| Formula | Space group | Functional | Remark | Result |
|---|---|---|---|---|
| Rb2P5N | Fmmm | r2SCAN | - | mh* (harmonic average over directions) 0.469 m_e; frequency of the highest optical mode at Γ in the computed cell 1303 cm-1 |
| Ir4P4Te3S | R3 | r²SCAN+D3(BJ)-ATM | - | mh* (harmonic average over directions) 0.386 m_e; frequency of the highest optical mode at Γ in the computed cell 407.6 cm-1; ΔE_mix vs. P213 IrPTe and P213 IrPS 64.22 meV per atom |
| orthorhombic AuHg2BSe2S2 | Pmn2_1 | r2SCAN | - | mh* (harmonic average over directions) 0.717 m_e; polycrystalline shear modulus in the Voigt-Reuss-Hill approximation 18.00 GPa; Young's modulus (Voigt–Reuss–Hill average) 48.08 GPa; Poisson's ratio from the Hill-averaged bulk and shear moduli 0.336; aggregate compressional wave velocity VP 3.092 km/s |
| orthorhombic Ba2La2Cu2S4TeSe | Amm2 | PBEsol+D3 | doubtful | mh* (harmonic average over directions) 0.683 m_e |
| orthorhombic ordered Al0.8Ga0.2N | Immm | r2SCAN | - | mh* (harmonic average over directions) 0.670 m_e |
| tetragonal BeGeSb2 | I-42d | r2SCAN | doubtful: the gap is so narrow that the bands may be inverted | mh* (harmonic average over directions) 0.138 m_e |
| monoclinic Ag3As11 | Cm | PBEsol | doubtful: the gap is so narrow that the bands may be inverted | mh* (harmonic average over directions) 0.444 m_e |
| trigonal KNaSbH | P3m1 | r²SCAN+D3(BJ)-ATM | - | mh* (harmonic average over directions) 0.706 m_e |
| monoclinic SrSnP2O8 | C2/m | r2SCAN | doubtful | mh* (harmonic average over directions) 2.057 m_e |
| Li2TlAsBr6 | R-3 | PBEsol | - | mh* (harmonic average over directions) 0.531 m_e; polycrystalline shear modulus in the Voigt-Reuss-Hill approximation 8.77 GPa; Young's modulus (Voigt–Reuss–Hill average) 22.21 GPa; C11 34.27 GPa; C12 10.49 GPa |
| triclinic Cu2GaAlSeS3 | P1 | PBEsol | - | mh* (harmonic average over directions) 0.406 m_e; polycrystalline shear modulus in the Voigt-Reuss-Hill approximation 35.22 GPa; Young's modulus (Voigt–Reuss–Hill average) 92.81 GPa; frequency of the highest optical mode at Γ in the computed cell 426.6 cm-1; ΔE_mix vs. I-4 Cu2GaAlSe4 and I-4 Cu2GaAlS4 4.503 meV per atom; Poisson's ratio from the Hill-averaged bulk and shear moduli 0.318 |
| trigonal SnSbAsO6 | P312 | r2SCAN | - | mh* (harmonic average over directions) 0.577 m_e |
| monoclinic RbTlS5 | Cm | LDA | - | mh* (harmonic average over directions) 0.966 m_e; polycrystalline shear modulus in the Voigt-Reuss-Hill approximation 10.98 GPa; Young's modulus (Voigt–Reuss–Hill average) 27.52 GPa; Poisson's ratio from the Hill-averaged bulk and shear moduli 0.253; aggregate compressional wave velocity VP 2.773 km/s |
| orthorhombic AuNCO | Cmcm | rev-vdW-DF2 | doubtful | mh* (harmonic average over directions) 0.505 m_e |
| ZrSn2O6 | P-31m | LDA | doubtful | mh* (harmonic average over directions) 1.291 m_e |
| MgScIrSn | F-43m | PBEsol | - | mh* (harmonic average over directions) 0.446 m_e; polycrystalline shear modulus in the Voigt-Reuss-Hill approximation 38.96 GPa; Young's modulus (Voigt–Reuss–Hill average) 106.2 GPa; C11 140.3 GPa; C12 122.7 GPa |